DFT results

## Al$_{7}$As$_{6}$N (R3m)
PET-OMat-S (machine-learned potential) results
frequency of the lowest Γ-point optical mode (negative values denote imaginary frequencies): 15.69 cm-1

## Cl (chlorine) (Cmce), at a pressure of 1.5 GPa
LDA results
frequency of the lowest Γ-point optical mode (negative values denote imaginary frequencies): 36.31 cm-1

## Zr3Pt3Ge2Si (P-62m)
MACE-MPA-0 (machine-learned potential) results
frequency of the lowest Γ-point optical mode (negative values denote imaginary frequencies): 48.39 cm-1

## Co$_{5}$Ta (P$\bar{6}$2m)
SevenNet-l3i5 (machine-learned potential) results
frequency of the lowest Γ-point optical mode (negative values denote imaginary frequencies): 104.0 cm-1